First-principles data

Formula & Symmetry & Case & Method & Mean density of states in a window of roughly ±0.4 eV centred on EF [states/eV per atom] \\
\hline
Y3PtAuAgIn3 & P3 & neutral interstitial hydrogen (H_i), 27-atom host supercell & HISS & 0.270 \\